Simulation summary

compound & space group & case & functional & result \\
\hline
In2Al3Sb5 & Imm2 & - & r²SCAN & atomic volume 31.6 Å^3/atom \\
Pt5Al & P-62m & - & PET-OMat-S (machine-learned potential) & atomic volume 15.4 Å^3/atom \\
TaPd & P4/nmm & - & HSE03 & DOS near EF (about ±0.4 eV) 0.453 states/eV per atom \\
InGaAl2P4 & P-4m2 & neutral Al vacancy (site 2 of 3), 32-atom cell, from the pure elements & SevenNet-l3i5 (machine-learned potential) & energy of formation 3.21 eV \\
Nb2NiS4 & P-1 & - & HSE & calculated band gap 0.00 eV \\
Mg6Hg4SeSTe8 & Pm & - & r²SCAN & atomic volume 32.6 Å^3/atom \\
Ir8Cu & I4/mmm & (100) surface, 12.1 Å film & HISS & work function φ 4.59 eV \\
Nb4Rh5As5 & I-4 & S_{As} defect (8-fold site), 1 in 15 & HSE & calculated widest DOS gap near the Fermi level EF 1.440 eV; calculated ε(lowest unoccupied) − ε(highest occupied) 0.000 eV \\